{"compound": "fluorinated wurtzite ZnO(10-10) with 11.9 F per nm²", "system": "surface Zn atom (bonded to 3 O and 2 F; 1.4 Å below the adsorbate-free surface's top heavy atom) beside intact adsorbed iPrOH, adsorption density 0.75 nm⁻²", "method": "PBEsol ΔSCF on r2SCAN+rVV10 geometries", "remark": "its lab check passed, but had no case like this; the surface is metastable, as it has a lower form; its calibration, in a metal, may not carry over; a bond of the surface opens", "Zn 2p3/2 binding energy (referenced to the vacuum level of the adsorbate-free surface, calibrated to one measured line) [eV]": 1027.81}